Computed values

C3CrMoW (P-6, hexagonal) was studied in PET-OMat-S (machine-learned potential), where its cell volume per atom equals 9.8 Å³ per atom. CoCu2In2 (P3m1, trigonal) was studied in optPBE-vdW, where its cell volume per atom equals 17.0 Å³ per atom. Within DFT-r2SCAN, AsNiSc2 (Amm2, orthorhombic) (-1% biaxial strain in the (001) plane) is found to have a cell volume per atom of 17.4 Å³ per atom. Within DFT-HSE06, HfPtPd2 (I4/mmm) is found to have a cell volume per atom of 16.0 Å³ per atom.